[PBEsol+D3(BJ)] CsKCd2P2 (space group P-3m1), (11-20) surface, 6.6 Å film: electron affinity = 3.1 eV
[r2SCAN meta-GGA] VWFe2, (110) film, about 8 Å thick, with Mn for the outermost Fe (remark: doubtful): magnetic moment = 0.8 μB/atom